- alpha-phase Al₂O₃ with a clean exposed (11̄02) plane, ordered monolayer of the sulfonic acid C18H38O3S (R-SO3H → RSO3* + H*, R = octadecyl, H* on a surface anion), 2.74 × 10¹⁴ molecules/cm², 2 per cell: rev-vdW-DF2 (remark: this kind of calculation missed its lab check; such tilts were far too large) mean tilt of the tails from the surface normal 61 degrees